First-principles data

According to AM05, substitutional nitrogen on the boron site (N_B) in platinum boride Pt3B2 (space group R-3c) (1 in 16) has a density of states within about 0.4 eV of the Fermi level of 0.226 states/eV per atom.
According to GFN1-xTB (tight binding), ordered Sn0.125Ge0.625Si0.25 (space group I-4) has a volume of 24.4 Å³/atom.
At the EAM (force field) level, Pt4NiAl2Co3 (space group Amm2) shows an elastic Debye temperature of 295.7 K.
At the PBEsol level, the ordered Zr0.5Ti0.5O2(1 0 0) surface (space group P-421m) (11.8 Å film) shows an electron affinity of 4.72 eV.
According to SevenNet-0 (machine-learned potential), a neutral Ir vacancy (8-fold site) in Ir3InAl2 (space group P4/mmm) (24-atom cell, from the pure elements) has a formation energy of 1.15 eV.
At the r2SCAN level, the ordered Hf2Ge0.5Si0.5(1 0 1) surface (space group P4/mcc) (8.1 Å film) shows a work function of 3.50 eV.
At the MS0 level, a (0 0 1) slab of barium tin sulfide BaSnS3 (space group Pnma) (14.5 Å film) shows a computed band gap of 1.53 eV.
At the r2SCAN+SOC level, a (1 1 0) slab of Ta3Ru2Al intermetallic (space group P4/mmm) (4.2 Å film) shows a work function of 4.36 eV.
At the PET-MAD-S 1.6 (machine-learned potential) level, the lanthanum gallium germanide La3Ga2Ge4 (space group C2/m) shows a formation energy of -0.78 eV/atom.
According to PBEsol, a neutral gold vacancy (V_Au) in Ca4PdAu2Ag intermetallic (space group R-3m) (32-atom cell) has a density of states within about 0.4 eV of the Fermi level of 0.556 states/eV per atom.
At the HSE06 level, the (010) surface of Pt5NiGe4 (space group Amm2) (5.2 Å film) shows a computed band gap of 0.00 eV.
According to LDA, Ca2PdPtIn intermetallic (space group C2) has a density of states within about 0.4 eV of the Fermi level of 0.408 states/eV per atom.
At the SCAN+rVV10 level, a (001) film of SrPd5Bi2 (about 12 Å thick (on the ordered crystal's own axes)) shows a density of states within about 0.2 eV of the Fermi level of 0.654 states/eV per atom.
According to r2SCAN, a neutral indium self-interstitial (In_i) in Mg14InBi intermetallic (space group P-6m2) (48-atom cell) has a density of states within about 0.4 eV of the Fermi level of 0.399 states/eV per atom.
According to vdW-DF2, the (100) surface of Nb8Ir (space group I4/mmm) (9.7 Å film) has a density of states within about 0.2 eV of the Fermi level of 1.245 states/eV per atom.
According to PBEsol, LaPt3Sb (space group I4mm) has an elastic constant C33 of 221.9 GPa, an elastic constant C44 of 50.64 GPa, a Poisson's ratio (Hill average) of 0.358, a longitudinal speed of sound in a polycrystal of 3.824 km/s, a transverse speed of sound in a polycrystal of 1.800 km/s and an elastic Debye temperature of 220.4 K.
According to r2SCAN, NiPd2Zn3 intermetallic (space group P4/mmm) has a bulk modulus of 163 GPa.
According to PBEsol, Ag4Cd2SSeSi2Te6 (space group P1) (remark: doubtful: the gap is so narrow that the bands may be inverted) has a hole mass (harmonic mean over directions) of 0.269 m_e.
At the r2SCAN+rVV10 level, a neutral chromium vacancy (V_Cr) in CrSe4Te2W2 (space group P3m1) (36-atom cell, from the pure elements) (remark: doubtful) shows a formation energy of -0.40 eV.
According to HISS, a (11-20) slab of Ni2AgIn2 intermetallic (space group P-3m1) (8.6 Å film) has a work function of 4.47 eV.
At the r2SCAN level, Ti5Co6Zn intermetallic (space group Immm) (remark: without LO-TO splitting) shows a highest zone-center phonon of 334 cm-1.
At the EAM (force field) level, PtCu3 intermetallic (space group Fmmm) shows an elastic constant C44 of 87.81 GPa, a Poisson's ratio (Hill average) of 0.352, a longitudinal speed of sound in a polycrystal of 4.128 km/s, a transverse speed of sound in a polycrystal of 1.970 km/s and an elastic Debye temperature of 289.6 K.
At the OFR2 level, a (1 0 0) slab of MgZrRh intermetallic (space group Pnma) (11.1 Å film) (remark: doubtful: it includes the strain energy of another functional's geometry) shows a surface energy of 1.85 J/m2.
According to r2SCAN, ZnVO3 (space group Cmcm) has a formation energy of -2.26 eV/atom.